DFT results

HSE06 on r2SCAN+rVV10 geometries gives a free-standing TiO2(110) thin film (rutile, P42/mnm, 4 cation layers) (2×1 cell, with 1 × (O replaced by 2 F) on each face per 38 Å² cell) (remark: not checked against measurements; these methods wrongly put other TiO2 phases below rutile) an energy relative to the bulk rutile (P42/mnm) phase and free HF and H2O at 0 K of -25.1 meV per cation.